Crystal & Case & Method & Remark & Isotropic ³¹P hyperfine coupling a [MHz] & Axial ³¹P hyperfine coupling b (A∥ = a + 2b) [MHz] \\
\hline
zinc-blende gallium phosphide & vacancy-tellurium pair ($\mathrm{V_{P}}$–$\mathrm{Te_{P}}$), charge +1, spin 1/2, about C1 symmetry, nucleus: P with 4 Ga at 2.35 to 2.43 Å, 5.78 Å from the atom with the most spin & PBEsol on HSE06 geometries & this charge is never the stable one; the isotropic part lacks core polarization; in a test radical the isotropic part was over 25% off the all-electron value & 125 & 7.68 \\